Computed values

With r²SCAN, we obtain for Zr on Li's site in ferroelectric LiNbO3 (R3c) a distance from the Zr atom to its nearest neighbour, O (charge +3) of 2.03 Å and a displacement of the Zr atom from the lattice site (charge +3) of 0.12 Å.
With DD-RSH-CAM, we obtain for Zr on W's site in WO3 (P21/c) (remark: this charge state isn't settled) a distance from the Zr atom to its nearest neighbour, O (charge +2) of 1.91 Å, a displacement of the Zr atom from the lattice site (charge +2) of 0.64 Å, a distance from the Zr atom to its nearest neighbour, O (charge +1) of 1.92 Å, a displacement of the Zr atom from the lattice site (charge +1) of 0.46 Å, a distance from the Zr atom to its nearest neighbour, O (charge -2) of 1.92 Å and a displacement of the Zr atom from the lattice site (charge -2) of 0.08 Å.